Calculated properties

a single Ti adatom on Ru(0001) under 1.5% of biaxial compression by transition-state theory on RPBE with r2SCAN+rVV10's prefactor (remark: not checked against measurements) -> rate per path of hopping in the easiest direction (25 °C) 4.3e+06 s⁻¹, rate per path of hopping in the easiest direction (100 °C) 6.6e+07 s⁻¹, rate per path of hopping in the easiest direction (250 °C) 1.5e+09 s⁻¹, rate per path of hopping in the easiest direction (400 °C) 8.4e+09 s⁻¹
single Ru atom adsorbed on Ag(111) at a biaxial strain of −3% by transition-state theory on PBEsol with r2SCAN+rVV10's prefactor (remark: not checked against measurements; only a scale, as the barrier is under 3 kT) -> rate per path of hopping in the easiest direction (25 °C) 5.7e+11 s⁻¹, rate per path of hopping in the easiest direction (100 °C) 7e+11 s⁻¹, rate per path of hopping in the easiest direction (250 °C) 8.9e+11 s⁻¹, rate per path of hopping in the easiest direction (400 °C) 1e+12 s⁻¹
one Al atom adsorbed on the Cu(100) slab with an applied equibiaxial tensile strain of 1.5% by transition-state theory on PBEsol with r2SCAN+rVV10's prefactor (remark: not checked against measurements) -> rate per path of hopping in the easiest direction (25 °C) 2200 s⁻¹, rate per path of hopping in the easiest direction (100 °C) 180000 s⁻¹, rate per path of hopping in the easiest direction (250 °C) 2.6e+07 s⁻¹, rate per path of hopping in the easiest direction (400 °C) 4.1e+08 s⁻¹